Simulation summary

LAK on r2SCAN geometries run on low-density a-InGaZnO₄ (ρ = 5.53 g/cm³), O atom (neighbours Ga at 1.82 Å (which has 4 O), Zn at 1.98 Å (5 O), In at 2.14 Å (4 O); 2.4 Å from the defect) at an O vacancy (charge 0; the missing O was bonded to 1 In and 2 Ga; nearest metals Ga at 1.6 Å, In at 1.7 Å, Ga at 2.5 Å, Zn at 3.0 Å and Ga at 3.5 Å) (remark: such values missed their lab check; a learned potential made the glass) finished: quadrupole coupling C_Q of ¹⁷O = 4.88 MHz, field-gradient asymmetry η = 0.37
HSE06 on r2SCAN geometries run on amorphous indium gallium oxide with an atomic In:Ga ratio of 3:1, O atom (bonded to 2 In and 1 Ga; to 3 In and 1 Ga without the defect; 2.69 Å from the defect) at interstitial H (charge -1; as H on metal; nearest metals In at 1.8 Å, In at 1.9 Å, Ga at 3.1 Å, In at 3.2 Å and In at 3.4 Å) (remark: such values missed their lab check; a learned potential made the glass; usually not the lowest form at this charge; includes a lasting rearrangement of the glass) finished: quadrupole coupling C_Q of ¹⁷O = -4.27 MHz
HSE06 run on Si dangling bond with one Ge, one O and one Si neighbour near the interface of HfO₂/SiO₂ on (001)-oriented Si₀.₇₅Ge₀.₂₅ strained to Si, 0.6 Å into the Si0.75Ge0.25 from interface 1, the upper (001) face of Si0.75Ge0.25 against SiO2, total charge 0, reaction: Si-H + HCl → Si-Cl + H2 (remark: one path at one site in one model; not checked against measurements) finished: energy of the initial state relative to the neutral passivated site alone and HCl in the gas = -0.49 eV, energy of the transition state relative to the neutral passivated site alone and HCl in the gas = 2.12 eV, energy of the final state relative to the neutral passivated site alone and HCl in the gas = 0.07 eV, reaction energy from separated reactants to separated products = -0.24 eV
HISS run on O-site N in amorphous In-Ga mixed oxide ([In]:[Ga] = 1:1), site average (remark: a learned potential made the glass; not checked against measurements, and a related check on crystals missed; a single hole may be bound too weakly) finished: effective correlation energy U = 0.08 eV
ωB97X-D3(BJ) (ωB97X-V for some structures) run on gas-phase reaction MoOCl4 + SiH(OSiH3)3 → MoH(OSi(OSiH3)3)Cl4, second reactant: a molecular model of a hydride; surface modeled: silica (remark: a species has a lower, rearranged form) finished: reaction entropy at 298 K and 1 bar = -170.4 J/(mol K), zero-point contribution to the reaction enthalpy = 2.6 kJ/mol
DD-PBE0 on HSE06 geometries run on α-quartz SiO₂ in #154, substitutional Al impurity at the Si site (AlSi), charge 0, spin 1/2, about C1 symmetry, nucleus: O with 2 Si at 1.60 to 1.62 Å, 2.57 Å from the atom with the most spin (remark: HSE06, which gave the structure, may spread the hole too far) finished: isotropic ¹⁷O hyperfine coupling a = -4.27 MHz, axial ¹⁷O hyperfine coupling b (A∥ = a + 2b) = -10.7 MHz, quadrupole coupling eQVzz/h of ¹⁷O = -5.41 MHz, net spin on the atom (in its Voronoi cell) = 0.054 electrons
r2SCAN+rVV10 run on otherwise H-passivated Si(110) surface, reaction SiH2Cl2(g) → SiHCl2* + H* (dissociative adsorption) at two top atoms that surface each other across a trough (bare Si and bare Si), slab model with a 1.25 nm² lateral cell (remark: this method missed its lab check on barriers; a barrierless path may exist) finished: activation barrier (from the adsorbed state) = 0.06 eV, transition-state energy (relative to the separated reactants) = -0.22 eV, reverse barrier = 2.11 eV, overall barrier (largest rise from any state to a later one) = 0.06 eV
PBE0-D3(BJ)//ωB97X-D3(BJ) run on gas-phase electron-impact dissociative ionization SnCl₂(OH)₂ + e⁻ → OH⁺ + SnCl₂(OH) + 2e⁻ (remark: not checked against measurements) finished: thermochemical threshold energy at 0 K = 16.44 eV